Computed values

| Compound | Space group | System | Method | Remark | Substitutional energy [eV] |
|---|---|---|---|---|---|
| Cs2NaLi3As2 | Pm | K substituting for Na, 1 in 4 | SevenNet-0 (machine-learned potential) | - | 0.4 |
| B2 MnPd | #221 | Si_Pd, 1/16 substitution | BEEF-vdW | doubtful: it includes the strain energy of another functional's geometry | 0.8 |